{"formula": "Ti2TaAlC2", "sg": "P-3m1", "case": "Si-for-C substitution (next to 3 Ta and 3 Ti), site fraction 1/16", "xc": "r2SCAN+SOC", "electronic DOS in a window of about ±0.4 eV centered on the Fermi energy [states/eV per atom]": 0.324}
{"formula": "Zr5S8", "sg": "R-3m", "xc": "r2SCAN", "remark": "doubtful", "electronic DOS in a window of about ±0.4 eV centered on the Fermi energy [states/eV per atom]": 0.409}
{"formula": "Nb5Fe4Si4", "sg": "I4/m", "case": "neutral antisite Nb on the Si sublattice, supercell of 26 atoms", "xc": "HSE06", "electronic DOS in a window of about ±0.4 eV centered on the Fermi energy [states/eV per atom]": 0.447}
{"formula": "Sc3Hf4Zr4", "sg": "Immm", "xc": "r2SCAN", "electronic DOS in a window of about ±0.4 eV centered on the Fermi energy [states/eV per atom]": 1.295}
{"formula": "La2Cu3Al", "sg": "P63/mmc", "case": "neutral vacant Cu site, supercell of 36 atoms", "xc": "HSE12s", "electronic DOS in a window of about ±0.4 eV centered on the Fermi energy [states/eV per atom]": 0.419}
{"formula": "SrIn6Ga2", "sg": "P4/mmm", "case": "Ge-for-Ga substitution, site fraction 1/8", "xc": "PBEsol", "electronic DOS in a window of about ±0.4 eV centered on the Fermi energy [states/eV per atom]": 0.411}
{"formula": "Sn4AsSeS2", "sg": "P2/m", "xc": "r2SCAN", "electronic DOS in a window of about ±0.4 eV centered on the Fermi energy [states/eV per atom]": 0.341}
{"formula": "La2AgAl7", "sg": "P-4m2", "xc": "OFR2", "electronic DOS in a window of about ±0.4 eV centered on the Fermi energy [states/eV per atom]": 0.371}
{"formula": "TiNiAl2", "sg": "P3m1", "case": "neutral antisite Al on the Ti sublattice, supercell of 36 atoms", "xc": "r2SCAN+rVV10", "electronic DOS in a window of about ±0.4 eV centered on the Fermi energy [states/eV per atom]": 0.584}
{"formula": "SrRhCoSi2", "sg": "I-4m2", "case": "neutral Co vacancy, 25-atom cell", "xc": "PBEsol", "electronic DOS in a window of about ±0.4 eV centered on the Fermi energy [states/eV per atom]": 0.452}
{"formula": "Ag2TeSe4", "sg": "Pbam", "xc": "r2SCAN", "electronic DOS in a window of about ±0.4 eV centered on the Fermi energy [states/eV per atom]": 0.409}
{"formula": "ScZrSi", "sg": "P4/nmm", "xc": "LDA (VWN)", "electronic DOS in a window of about ±0.4 eV centered on the Fermi energy [states/eV per atom]": 0.829}